PET-MAD-S 1.6 (machine-learned potential) predicts that Ra$_2$SrPo$_3$ in P$\bar{3}$m1 has a softest optical mode frequency at q = 0 (negative if unstable) of 44.15 cm⁻¹.